Calculated properties

Crystal; System; Theory; Total net spin on magnesium atoms [electrons]; Total net spin on oxygen atoms [electrons]; Total net spin on titanium atoms [electrons]
MgO; pair made of a vacancy on the O sublattice and substitutional Ti on the Mg site, q = -1, S = 3/2, near-C4v symmetry; r2SCAN on HSE06 geometries; 0.45; 0.39; 2.17